SevenNet-0 (machine-learned potential) gives BaDyO$_6$I (P312, no. 149) a bulk elastic modulus of 70 GPa.

MACE-MPA-0 (machine-learned potential) gives Cd₂In₃TaZn (C2/m, monoclinic) a bulk elastic modulus of 78 GPa.